Crystal & Symmetry & Functional & Density [g/cm³] & Mean distance to the nearest neighbour [Å] & Lattice constant a [Å] & Lattice constant c [Å] & Mean distance from the B site to its 6 nearest neighbours [Å] \\
\hline
rhombohedral Sc$_{2}$InBN$_{4}$ & R$\bar{3}$m, no. 166 & PBEsol & 5.606 & 2.132 & 3.091 & 29.16 & 2.015 \\